Relaxed structures from a DFT study of CoCl adsorbed on Al/Co-terminated CoAl(110) precovered with 17.6 Co per nm²

They can include metastable forms and reference structures, such as a clean host or a free molecule. Learned potentials proposed many of the starting structures, and made any amorphous part.

A slab (Al32ClCo49, net moment 34.7 μB), relaxed in rev-vdW-DF2 with the first 32 atoms held:
82
Lattice="9.8332 0 0 -3.2777 9.2708 0 0 0 25" pbc="T T F"
Al 0 0 6
Co 2.458 0 6
Al 4.917 0 6
Co 7.375 0 6
Co -0.819 2.318 6
Al 1.639 2.318 6
Co 4.097 2.318 6
Al 6.555 2.318 6
Al -1.639 4.635 6
Co 0.819 4.635 6
Al 3.278 4.635 6
Co 5.736 4.635 6
Co -2.458 6.953 6
Al 0 6.953 6
Co 2.458 6.953 6
Al 4.917 6.953 6
Co 0.819 1.159 8.007
Al 3.278 1.159 8.007
Co 5.736 1.159 8.007
Al 8.194 1.159 8.007
Al 0 3.477 8.007
Co 2.458 3.477 8.007
Al 4.917 3.477 8.007
Co 7.375 3.477 8.007
Co -0.819 5.794 8.007
Al 1.639 5.794 8.007
Co 4.097 5.794 8.007
Al 6.555 5.794 8.007
Al -1.639 8.112 8.007
Co 0.819 8.112 8.007
Al 3.278 8.112 8.007
Co 5.736 8.112 8.007
Al 0.011 0.008 10.025
Al 4.915 0.009 9.994
Co -0.82 2.32 10.026
Al 1.628 2.309 10.025
Co 4.092 2.32 10.009
Al 6.557 2.308 9.994
Al -1.625 4.642 10.028
Co 0.822 4.633 10.028
Al 3.279 4.643 9.995
Co 5.746 4.631 10.008
Al -0.013 6.946 10.028
Al 4.916 6.946 9.995
Co 2.449 6.957 10.008
Co 7.373 6.955 10.027
Co -0.819 9.268 10.026
Co 4.103 9.268 10.009
Co 5.737 1.159 12.022
Co 7.367 3.429 11.997
Co 2.466 3.503 12.002
Al 4.918 3.48 12.008
Al 1.631 5.816 12.044
Co 4.098 5.794 12.022
Al 6.564 5.772 12.043
Al 3.278 8.108 12.008
Co 5.73 8.085 12.002
Co 0.829 8.159 11.998
Al 8.214 1.133 12.057
Co 0.82 1.158 12.09
Al 3.26 1.184 12.057
Al 0.008 3.469 12.095
Co -0.819 5.793 12.107
Al -1.645 8.117 12.095
Co 4.905 0.051 13.971
Co 6.572 2.264 13.971
Co 4.163 2.359 13.998
Co 1.763 2.571 14.014
Co 8.081 4.405 14.002
Co 5.697 4.605 14.004
Co 3.248 4.672 13.964
Co 4.951 6.914 13.964
Co 2.502 6.98 14.004
Co 0.118 7.177 14.002
Co 6.436 9.013 14.014
Co 4.037 9.227 13.998
Co 2.436 0.081 14.066
Co -0.789 2.231 14.068
Co 0.759 4.764 14.086
Co -2.393 6.818 14.086
Co -0.816 5.791 15.505
Cl 0.833 1.149 15.605

A slab (Al32ClCo49, net moment 34.4 μB), relaxed in rev-vdW-DF2 with the first 32 atoms held:
82
Lattice="9.8332 0 0 -3.2777 9.2708 0 0 0 25" pbc="T T F"
Al 0 0 6
Co 2.458 0 6
Al 4.917 0 6
Co 7.375 0 6
Co -0.819 2.318 6
Al 1.639 2.318 6
Co 4.097 2.318 6
Al 6.555 2.318 6
Al -1.639 4.635 6
Co 0.819 4.635 6
Al 3.278 4.635 6
Co 5.736 4.635 6
Co -2.458 6.953 6
Al 0 6.953 6
Co 2.458 6.953 6
Al 4.917 6.953 6
Co 0.819 1.159 8.007
Al 3.278 1.159 8.007
Co 5.736 1.159 8.007
Al 8.194 1.159 8.007
Al 0 3.477 8.007
Co 2.458 3.477 8.007
Al 4.917 3.477 8.007
Co 7.375 3.477 8.007
Co -0.819 5.794 8.007
Al 1.639 5.794 8.007
Co 4.097 5.794 8.007
Al 6.555 5.794 8.007
Al -1.639 8.112 8.007
Co 0.819 8.112 8.007
Al 3.278 8.112 8.007
Co 5.736 8.112 8.007
Al 0.004 0.003 9.988
Al 1.637 2.313 9.988
Co 4.099 2.318 10.018
Al 6.55 2.316 10.01
Co 9.009 2.321 10.003
Al -1.639 4.641 10.01
Co 0.822 4.64 10.016
Al 3.282 4.645 10.024
Co 5.736 4.636 10.03
Al 0.005 6.948 10.017
Al 4.909 6.946 10.024
Co -2.458 6.951 10.018
Co 2.457 6.954 10.032
Co -0.811 9.265 10.012
Al 1.645 9.268 10.017
Co 4.094 9.267 10.017
Al 3.282 1.149 12.025
Co 0.823 1.156 12.011
Al 8.197 1.169 12.012
Co 2.433 3.44 11.984
Al -0.009 3.47 12.012
Co 7.37 3.48 12.034
Al -1.628 8.111 12.025
Co 5.761 8.148 11.984
Co 5.74 1.158 12.059
Al 4.905 3.483 12.058
Co -0.817 5.791 12.059
Al 1.655 5.786 12.08
Co 4.093 5.797 12.1
Al 6.546 5.803 12.058
Co 0.834 8.102 12.054
Al 3.291 8.099 12.08
Co 0.043 0.028 13.963
Co 7.411 0.083 13.998
Co 1.626 2.268 13.963
Co 4.114 2.26 14.014
Co 9.005 2.324 13.991
Co 6.543 2.364 13.987
Co 3.156 4.431 13.979
Co 0.754 4.574 13.998
Co 8.147 4.632 13.987
Co 0.021 6.921 13.985
Co -2.398 6.957 14.014
Co 5.068 7.137 13.979
Co -0.79 9.25 13.996
Co 1.677 9.262 13.985
Co 5.713 4.652 14.079
Co 2.459 6.952 14.171
Co 4.139 5.765 15.479
Cl 2.516 6.912 16.48

A slab (Al32ClCo49, net moment 34.4 μB), relaxed in rev-vdW-DF2 with the first 32 atoms held:
82
Lattice="9.8332 0 0 -3.2777 9.2708 0 0 0 25" pbc="T T F"
Al 0 0 6
Co 2.458 0 6
Al 4.917 0 6
Co 7.375 0 6
Co -0.819 2.318 6
Al 1.639 2.318 6
Co 4.097 2.318 6
Al 6.555 2.318 6
Al -1.639 4.635 6
Co 0.819 4.635 6
Al 3.278 4.635 6
Co 5.736 4.635 6
Co -2.458 6.953 6
Al 0 6.953 6
Co 2.458 6.953 6
Al 4.917 6.953 6
Co 0.819 1.159 8.007
Al 3.278 1.159 8.007
Co 5.736 1.159 8.007
Al 8.194 1.159 8.007
Al 0 3.477 8.007
Co 2.458 3.477 8.007
Al 4.917 3.477 8.007
Co 7.375 3.477 8.007
Co -0.819 5.794 8.007
Al 1.639 5.794 8.007
Co 4.097 5.794 8.007
Al 6.555 5.794 8.007
Al -1.639 8.112 8.007
Co 0.819 8.112 8.007
Al 3.278 8.112 8.007
Co 5.736 8.112 8.007
Co 2.461 0.004 10.016
Al 4.91 0.003 10.017
Co 7.366 0.006 10.012
Co -0.82 2.32 10.018
Al 1.646 2.326 10.024
Co 4.098 2.317 10.032
Al 6.55 2.323 10.017
Co 0.819 4.636 10.03
Al 3.272 4.626 10.024
Co 5.733 4.632 10.016
Al 8.194 4.631 10.01
Co -2.454 6.95 10.003
Al 0.005 6.955 10.01
Co 2.456 6.953 10.018
Al 4.918 6.959 9.988
Al 6.551 9.268 9.987
Co 0.793 1.123 11.984
Al 8.182 1.161 12.026
Co -0.816 5.792 12.033
Co 4.122 5.831 11.984
Al 6.563 5.801 12.011
Al -1.643 8.103 12.011
Al 3.272 8.122 12.026
Co 5.731 8.116 12.01
Al 3.263 1.172 12.08
Co 5.721 1.169 12.054
Al 0.009 3.469 12.058
Co 2.461 3.474 12.099
Al 4.899 3.486 12.081
Co 7.371 3.481 12.058
Al 1.649 5.788 12.058
Co 0.814 8.114 12.058
Co 4.874 0.01 13.985
Co 7.341 0.024 13.996
Co 1.482 2.138 13.978
Co 8.949 2.318 14.014
Co 6.53 2.354 13.985
Co -1.596 4.643 13.986
Co 5.798 4.701 13.998
Co 3.397 4.842 13.978
Co 0.008 6.911 13.986
Co -2.455 6.951 13.99
Co 2.437 7.013 14.014
Co 4.924 7.006 13.962
Co -0.86 9.192 13.998
Co 6.508 9.246 13.963
Co 0.838 4.624 14.08
Co 4.091 2.319 14.171
Co 2.416 3.506 15.479
Cl 4.039 2.358 16.48

A slab (Al32ClCo49, net moment 34.7 μB), relaxed in rev-vdW-DF2 with the first 32 atoms held:
82
Lattice="9.8332 0 0 -3.2777 9.2708 0 0 0 25" pbc="T T F"
Al 0 0 6
Co 2.458 0 6
Al 4.917 0 6
Co 7.375 0 6
Co -0.819 2.318 6
Al 1.639 2.318 6
Co 4.097 2.318 6
Al 6.555 2.318 6
Al -1.639 4.635 6
Co 0.819 4.635 6
Al 3.278 4.635 6
Co 5.736 4.635 6
Co -2.458 6.953 6
Al 0 6.953 6
Co 2.458 6.953 6
Al 4.917 6.953 6
Co 0.819 1.159 8.007
Al 3.278 1.159 8.007
Co 5.736 1.159 8.007
Al 8.194 1.159 8.007
Al 0 3.477 8.007
Co 2.458 3.477 8.007
Al 4.917 3.477 8.007
Co 7.375 3.477 8.007
Co -0.819 5.794 8.007
Al 1.639 5.794 8.007
Co 4.097 5.794 8.007
Al 6.555 5.794 8.007
Al -1.639 8.112 8.007
Co 0.819 8.112 8.007
Al 3.278 8.112 8.007
Co 5.736 8.112 8.007
Al 0.007 0.009 10.022
Co 2.46 0 10.032
Al 4.913 0.005 10.015
Co 7.375 -0.001 10.008
Co -0.821 2.321 10.027
Al 1.633 2.307 10.024
Co 4.094 2.315 10.02
Al 6.551 2.311 10.014
Al -1.638 4.639 10.011
Co 0.818 4.633 10.016
Al 3.282 4.638 9.991
Co 5.739 4.628 10.015
Al 4.914 6.948 9.989
Co -2.456 6.959 10.022
Al -0.005 6.958 10.013
Co 2.455 6.956 10.004
Al 8.19 1.148 12.035
Co 2.48 3.507 11.985
Al 4.912 3.469 12.044
Co 7.371 3.476 12.037
Al 1.632 5.806 12.011
Co 4.095 5.797 12.016
Al 6.551 5.791 12.026
Co 0.812 8.128 12.045
Al 3.262 8.115 12.019
Co 5.708 8.08 11.984
Co 0.809 1.17 12.096
Al 3.258 1.169 12.085
Co 5.716 1.154 12.064
Al 0.003 3.487 12.056
Co -0.829 5.81 12.05
Al -1.65 8.143 12.084
Co 7.308 0.011 13.993
Co 8.943 2.333 14.046
Co 6.556 2.351 13.973
Co 1.648 2.586 13.988
Co 8.169 4.637 13.983
Co 3.263 4.689 13.959
Co 5.709 4.654 14.002
Co 0.759 4.767 14.014
Co 4.865 6.946 13.965
Co 7.341 6.925 14.017
Co -0.069 7.017 13.976
Co 2.42 6.961 13.985
Co 6.396 9.104 13.988
Co 1.643 9.225 14.024
Co 4.03 2.383 14.081
Co 2.304 0.152 14.156
Co 0.58 1.323 15.491
Cl 3.841 0.82 15.818

A slab (Al32ClCo49, net moment 34.4 μB), relaxed in rev-vdW-DF2 with the first 32 atoms held:
82
Lattice="9.8332 0 0 -3.2777 9.2708 0 0 0 25" pbc="T T F"
Al 0 0 6
Co 2.458 0 6
Al 4.917 0 6
Co 7.375 0 6
Co -0.819 2.318 6
Al 1.639 2.318 6
Co 4.097 2.318 6
Al 6.555 2.318 6
Al -1.639 4.635 6
Co 0.819 4.635 6
Al 3.278 4.635 6
Co 5.736 4.635 6
Co -2.458 6.953 6
Al 0 6.953 6
Co 2.458 6.953 6
Al 4.917 6.953 6
Co 0.819 1.159 8.007
Al 3.278 1.159 8.007
Co 5.736 1.159 8.007
Al 8.194 1.159 8.007
Al 0 3.477 8.007
Co 2.458 3.477 8.007
Al 4.917 3.477 8.007
Co 7.375 3.477 8.007
Co -0.819 5.794 8.007
Al 1.639 5.794 8.007
Co 4.097 5.794 8.007
Al 6.555 5.794 8.007
Al -1.639 8.112 8.007
Co 0.819 8.112 8.007
Al 3.278 8.112 8.007
Co 5.736 8.112 8.007
Al 0.008 0.008 10.024
Co 2.46 -0.001 10.032
Al 4.912 0.005 10.017
Co 7.375 0.002 10.018
Co -0.819 2.317 10.03
Al 1.634 2.308 10.024
Co 4.095 2.314 10.016
Al 6.556 2.312 10.01
Al -1.634 4.637 10.01
Co 0.817 4.635 10.018
Al 3.28 4.64 9.988
Co 5.741 4.632 10.003
Al 4.912 6.95 9.988
Co -2.455 6.957 10.017
Al -0.006 6.956 10.018
Co 2.45 6.959 10.012
Co 2.484 3.513 11.984
Al 4.925 3.482 12.011
Co 7.379 3.473 12.032
Al 1.634 5.804 12.026
Co 4.093 5.796 12.011
Al 6.552 5.783 12.012
Al 3.268 8.113 12.026
Co 5.711 8.076 11.984
Co 0.824 1.156 12.099
Al 3.263 1.168 12.079
Co 5.735 1.162 12.058
Al 8.205 1.151 12.057
Al 0.01 3.47 12.058
Co -0.824 5.795 12.059
Al -1.652 8.125 12.081
Co 0.807 8.123 12.055
Co 4.897 0.036 13.985
Co 7.316 0 14.014
Co 6.6 2.323 13.986
Co 4.16 2.38 13.999
Co 1.758 2.525 13.978
Co 5.74 4.631 13.99
Co 8.202 4.588 13.986
Co 0.797 4.695 14.014
Co 3.286 4.687 13.963
Co 4.871 6.927 13.962
Co 7.337 6.87 13.997
Co -0.041 6.965 13.985
Co 2.426 6.977 13.996
Co 6.405 9.088 13.978
Co -0.799 2.301 14.079
Co 2.458 0.008 14.169
Co 0.783 1.185 15.479
Cl 2.408 0.04 16.48
